aqueous reaction of water with the SnO model cluster Sn(OH)-OSnOH that breaks the Sn–O bond, hydrolytic cleavage in neat water with 3 additional explicit waters by ωB97M-V/SMD//B3LYP-D4 (remark: this method missed its lab check; no saddle was found, so a constrained structure stands in for it; includes the metal's uptake of water; the metal may hold too few waters; forms with a further bridge, which can be much lower, were left out) => transition-state Gibbs energy with respect to the separated reactants (Sn–O scission, 25 °C) -52.9 kJ/mol
cleavage of the Ge–Ge bond in GeH$_{2}$(GeH$_{3}$)-GeH$_{3}$ (Ge cluster model) by F⁻ in aqueous solution, no further explicit solvent waters, etchant at 1 M, direct pathway, no adduct by LC-ωPBE-D3(BJ)/SMD//B3LYP-D4 (remark: this method missed its lab check; no saddle was found, so a constrained structure stands in for it; with so few waters the separated reactants lie too high, so the etchant seems too reactive) => Gibbs energy of the transition state relative to the separated reactants (Ge-F forms and Ge-Ge breaks, 25 °C) 84.8 kJ/mol